Calculated properties

Bi2Mg4O9 (P-3c1), nickel at an interstitial site by r²SCAN => effective volume of one added nickel atom 13.2 Å3, ΔM_tot of the cell on adding one Ni atom 3.94 μ_B
SV (P63/mmc), nickel at an interstitial site by r²SCAN => effective volume of one added nickel atom -3.4 Å3, ΔM_tot of the cell on adding one Ni atom 0.00 μ_B
BaCoLa8O26Si6 (P3), nickel at an interstitial site by r²SCAN => effective volume of one added nickel atom 22.7 Å3, ΔM_tot of the cell on adding one Ni atom 0.75 μ_B
Fe15Ir (Pm-3m), nickel at an interstitial site by r²SCAN => effective volume of one added nickel atom 24.2 Å3, ΔM_tot of the cell on adding one Ni atom 1.9 μ_B
o-BFe3, nickel at an interstitial site by r²SCAN (remark: with one B atom pushed out of its site) => effective volume of one added nickel atom 15.9 Å3
Hf3ZrN4 (P63/mmc), interstitial Ni by r²SCAN (remark: with one N atom pushed out of its site) => effective volume of one added nickel atom 20.7 Å3
BiIn3Te4 (I4/mmm), nickel at an interstitial site by r²SCAN+rVV10 => effective volume of one added nickel atom 13.8 Å3, ΔM_tot of the cell on adding one Ni atom 0.00 μ_B